Calculated properties

Compound, Symmetry, Theory, Result
tetragonal AgMnSrP, P4/nmm, r2SCAN, imaginary part of the interband dielectric function at 3 eV 7.2; imaginary part of the interband dielectric function at 5 eV 5.5
hexagonal AlZr5, P-62m, r2SCAN, real permittivity ε′ at 633 nm -7.4; imaginary dielectric function ε_2(633 nm) 29
orthorhombic SnIn6Mg5, Immm, r2SCAN, per-atom electron population of the occupied Sn(5p) states 2.7; occupied Sn 5p band centre relative to E_F -3.34 eV
Hf6NiRh5, Immm, r2SCAN, average volume per atom 17.0 Å³/atom